| Crystal | Space group | System | Functional | Result | observed |
|---|---|---|---|---|---|
| Co$_6$NS$_8$ | Cm | no spin | r²SCAN | crystallographic density D$_x$ 4.98 g cm⁻³; cohesion energy 4.08 eV atom⁻¹; Fermi-level density of states 0.607 per eV per atom | - |
| calcium metagermanate perovskite | Pnma | - | r²SCAN | crystallographic density D$_x$ 5.13 g cm⁻³; energy relative to competing phases 60 meV per atom; cohesion energy 5.34 eV atom⁻¹ | density = 5.17 g/cm³ (perovskite) |
| InAlBi$_2$ | I$\bar{4}$2d | - | r2SCAN+rVV10 | crystallographic density D$_x$ 6.70 g cm⁻³; energy relative to competing phases 13 meV per atom; cohesion energy 2.88 eV atom⁻¹; Fermi-level density of states 0.00 per eV per atom | - |
| B3 aluminium phosphide | - | - | r2SCAN+rVV10 | crystallographic density D$_x$ 2.35 g cm⁻³; cohesion energy 4.37 eV atom⁻¹ | density = 2.38 g/cm³ (298 K), cohesive energy = 4.21 eV per atom (atomisation enthalpy) |
| Au$_2$HfAl | Fm$\bar{3}$m | - | r²SCAN | crystallographic density D$_x$ 14.04 g cm⁻³; energy relative to competing phases 42 meV per atom; Fermi-level density of states 0.26 per eV per atom | - |
| CsCuHfSe3 | Cmcm | - | r2SCAN+rVV10 | crystallographic density D$_x$ 6.50 g cm⁻³; energy relative to competing phases -27 meV per atom; cohesion energy 4.60 eV atom⁻¹ | - |
| Zr$_{36}$Al | P$\bar{3}$m1 | no spin | r²SCAN | crystallographic density D$_x$ 6.32 g cm⁻³; cohesion energy 5.57 eV atom⁻¹; Fermi-level density of states 0.865 per eV per atom | - |
| BaPtZn | Pnma | - | r²SCAN | crystallographic density D$_x$ 8.63 g cm⁻³; energy relative to competing phases 51 meV per atom; cohesion energy 3.75 eV atom⁻¹; Fermi-level density of states 0.32 per eV per atom | - |
| Sc$_2$SiSe | Cmcm | - | r2SCAN+rVV10 | crystallographic density D$_x$ 4.30 g cm⁻³; energy relative to competing phases 0 meV per atom; cohesion energy 5.39 eV atom⁻¹; Fermi-level density of states 0.44 per eV per atom | - |
| Zr$_3$Sb | I$\bar{4}$ | - | r2SCAN+rVV10 | crystallographic density D$_x$ 7.14 g cm⁻³; cohesion energy 5.78 eV atom⁻¹; Fermi-level density of states 0.596 per eV per atom | - |
| La$_2$ZrO$_5$ | C2/c | - | r²SCAN | crystallographic density D$_x$ 6.07 g cm⁻³; cohesion energy 7.19 eV atom⁻¹ | - |
| CaIrSn | Pnma | - | r²SCAN | crystallographic density D$_x$ 8.86 g cm⁻³; cohesion energy 4.80 eV atom⁻¹; Fermi-level density of states 0.488 per eV per atom | - |
| Li$_2$Ba$_2$Zn$_{15}$ | R$\bar{3}$m | - | r2SCAN+rVV10 | crystallographic density D$_x$ 6.40 g cm⁻³; energy relative to competing phases 58 meV per atom; cohesion energy 1.91 eV atom⁻¹; Fermi-level density of states 0.36 per eV per atom | - |
| AgGePS | Pca2$_1$ | - | r²SCAN | crystallographic density D$_x$ 4.69 g cm⁻³; energy relative to competing phases 3 meV per atom; cohesion energy 3.45 eV atom⁻¹ | - |
| arsenopyrite-type FeAsTe | - | - | r2SCAN+rVV10 | crystallographic density D$_x$ 8.08 g cm⁻³; energy relative to competing phases -17 meV per atom; cohesion energy 3.64 eV atom⁻¹ | density = 7.98 g/cm³ (arsenopyrite type, 298 K, X-ray density) |
| HgBiAs | C2/m | - | r2SCAN+rVV10 | crystallographic density D$_x$ 10.15 g cm⁻³; energy relative to competing phases 54 meV per atom; cohesion energy 2.09 eV atom⁻¹; Fermi-level density of states 0.13 per eV per atom | - |